DFT results

SevenNet-0 (machine-learned potential) predicts that CaZrN<sub>2</sub> (space group R-3m) (under 4 GPa pressure) has a lowest optical phonon at the zone centre (negative if imaginary) of 125.3 cm⁻¹. PET-OMAD-S (machine-learned potential) predicts that Ta<sub>3</sub>AlC<sub>2</sub> (space group P6<sub>3</sub>/mmc) has a lowest optical phonon at the zone centre (negative if imaginary) of 48.20 cm⁻¹. PET-OMat-S (machine-learned potential) gives NbV3C4 (space group Pmm2) a lowest optical phonon at the zone centre (negative if imaginary) of 118.2 cm⁻¹. HSE06 gives CaHOF (space group R3m) ((0001)-plane biaxial strain: +1.6%) a lowest optical phonon at the zone centre (negative if imaginary) of 223.9 cm⁻¹.